First-principles data

At the HSE level, GaTi₃ (space group No. 59) (remark: doubtful: it includes the strain energy of another functional's geometry) shows an enthalpy of formation of -0.34 eV atom⁻¹. According to r²SCAN, Fe4Co (space group Fmmm) has an enthalpy of formation of -0.07 eV atom⁻¹. According to r²SCAN, AlFeRuTi (space group No. 216) has an enthalpy of formation of -0.54 eV atom⁻¹. According to MACE-MPA-0 (machine-learned potential), SnCu₃O₄ (space group No. 107) (remark: doubtful: it includes the strain energy of another functional's geometry) has an enthalpy of formation of -0.73 eV atom⁻¹.